Computed values

We ran r2SCAN+rVV10 on BrCsGeI2 (Cm) and found that its me* (5° from [100]) is 0.12 m₀, its electron effective mass along the b axis is 0.22 m₀ and its conduction-band effective mass at 5° from the normal to the (001) plane is 0.95 m₀. When Ba2Ir3O12Sn (C2) is calculated with r2SCAN meta-GGA, the conduction-band effective mass at 20° from the normal to the (001) plane is 1.5 m₀, the electron effective mass along the b axis is 3.1 m₀ and the [10−1]-direction electron mass is 18 m₀. We ran r2SCAN meta-GGA on Ce2KN3 (P63/mmc) and found that its mn* parallel to the (001) plane is 11 m₀ and its electron effective mass along c is 12 m₀. When Rb3Pb2PaS6 (C2/m) is calculated with r2SCAN+rVV10, the electron effective mass along a is 43 m₀. When Bi3S6Sb (P21/m) is calculated with r2SCAN+rVV10, the electron effective mass along the b axis is 0.15 m₀, the electron effective mass me* at 11° to [101] is 0.58 m₀ and the electron effective mass me* at 11° to [10−1] is 1.1 m₀. We ran r2SCAN meta-GGA on B2HfO6Ra (R-3c) and found that its mn* parallel to the (001) plane is 0.69 m₀ and its electron effective mass along c is 1.0 m₀. When Tl3TaSe3S (R3m) is calculated with r2SCAN+rVV10, the mn* parallel to the (001) plane is 0.67 m₀ and the electron effective mass along c is 1.8 m₀. When InKP2Zn (C2/m) is calculated with r2SCAN+rVV10, the electron effective mass along the b axis is 0.17 m₀, the electron effective mass along a is 0.90 m₀ and the me* (⊥ ab) is 2.0 m₀. We ran r2SCAN+rVV10 on Br6Ga2Ra (R3) and found that its mn* parallel to the (001) plane is 1.1 m₀ and its electron effective mass along c is 3.0 m₀. We ran r2SCAN meta-GGA on Ca2HfS4 (Cmmm) and found that its electron effective mass along c is 0.27 m₀, its electron effective mass along a is 0.96 m₀ and its electron effective mass along the b axis is 2.0 m₀. When Bi3Cl2KO4 (Cmcm) is calculated with r2SCAN meta-GGA, the electron effective mass along a is 0.34 m₀, the electron effective mass along c is 0.38 m₀ and the electron effective mass along the b axis is 1.0 m₀. When AgCa2LaSe4 (P2/m) is calculated with r2SCAN+rVV10, the [101]-direction electron mass is 0.35 m₀, the electron effective mass along the b axis is 0.37 m₀ and the electron effective mass me* at 2° to [10−1] is 8.3 m₀. When C12H15F3N4O2Sn (P-1) is calculated with r2SCAN+rVV10, the me* at 2° from b is 2.4 m₀ and the effective mass of electrons at an angle of 16° to the normal of the (100) plane is 36 m₀. We ran r2SCAN+rVV10 on Cl4PoRb2 (I4/mmm) and found that its mn* parallel to the (001) plane is 0.65 m₀ and its electron effective mass along c is 6.2 m₀. When AgF6NiSc (P-31c) is calculated with r2SCAN+U, the mn* parallel to the (001) plane is 0.62 m₀ and the electron effective mass along c is 0.61 m₀. When InKS4Sc2 (P-6m2) is calculated with r2SCAN meta-GGA, the mn* parallel to the (001) plane is 0.74 m₀ and the electron effective mass along c is 2.8 m₀. When AsCl6HRb2 (Cm) is calculated with r2SCAN+rVV10, the electron effective mass along c is 0.48 m₀, the electron effective mass perpendicular to the bc plane is 2.2 m₀ and the electron effective mass along the b axis is 2.3 m₀. We ran r2SCAN+U on SrCaMnTiO6 (P21) and found that its electron effective mass along c is 0.38 m₀, its electron effective mass along a is 0.74 m₀ and its electron effective mass along the b axis is 0.74 m₀. We ran r2SCAN meta-GGA on O6SrTa2 (Pnma) and found that its electron effective mass along the b axis is 0.62 m₀, its electron effective mass along a is 1.3 m₀ and its electron effective mass along c is 4.7 m₀. When YCd4O(BO3)3 (Cm) is calculated with r2SCAN meta-GGA, the electron effective mass along the b axis is 0.38 m₀, the effective mass of electrons at an angle of 14° to the normal of the (100) plane is 0.39 m₀ and the electron effective mass at 14° from the c axis is 0.45 m₀. When C12H10O4 (P-1) is calculated with r2SCAN+rVV10, the effective mass of electrons at an angle of 22° to the normal of the (100) plane is 1.4 m₀, the electron effective mass me* at 11° to [101] is 2.5 m₀ and the conduction-band effective mass 2° off the ac-plane normal is 31 m₀. We ran r2SCAN+rVV10 on C10H12O3 (P-1) and found that its me* at 6° from b is 1.2 m₀, its conduction-band effective mass at 10° from the normal to the (001) plane is 2.8 m₀ and its effective mass of electrons at an angle of 11° to the normal of the (100) plane is 8.5 m₀. We ran r2SCAN+rVV10 on ZnInGaSe3S (P1) and found that its conduction-band effective mass at 10° from the normal to the (001) plane is 0.25 m₀ and its electron effective mass perpendicular to that direction is 0.17 m₀. We ran r2SCAN meta-GGA on Lu2O6S (C2/c) and found that its electron effective mass along the b axis is 0.69 m₀, its electron effective mass at 2° from the c axis is 0.93 m₀ and its effective mass of electrons at an angle of 2° to the normal of the (100) plane is 2.7 m₀. We ran r2SCAN meta-GGA on SrMnOSe (P21/m) and found that its electron effective mass along the b axis is 0.27 m₀, its effective mass of electrons at an angle of 11° to the normal of the (100) plane is 0.33 m₀ and its electron effective mass at 11° from the c axis is 0.55 m₀. When Cl3CsLi2 (Pbcn) is calculated with r2SCAN+rVV10, the electron effective mass along the b axis is 0.41 m₀, the electron effective mass along a is 0.42 m₀ and the electron effective mass along c is 0.44 m₀. When O6TeZn3 (R3) is calculated with r2SCAN meta-GGA, the mn* parallel to the (001) plane is 0.27 m₀ and the electron effective mass along c is 0.26 m₀. When Ga3Ge2O14SbSr3 (P321) is calculated with r2SCAN meta-GGA, the mn* parallel to the (001) plane is 0.40 m₀ and the electron effective mass along c is 0.39 m₀. We ran r2SCAN+rVV10 on As2BaP (C2/m) and found that its electron effective mass along the b axis is 0.25 m₀, its electron effective mass at 11° from the c axis is 0.49 m₀ and its effective mass of electrons at an angle of 11° to the normal of the (100) plane is 1.5 m₀. When NpO8P2Rb (C2/m) is calculated with r2SCAN meta-GGA, the electron effective mass along the b axis is 5.6 m₀ and the me* (2° from [100]) is 28 m₀. We ran r2SCAN meta-GGA on AlNNd2O3 (I4mm) and found that its mn* parallel to the (001) plane is 0.30 m₀ and its electron effective mass along c is 0.57 m₀. We ran r2SCAN+U on CoF6Ti (R-3) and found that its mn* parallel to the (001) plane is 38 m₀.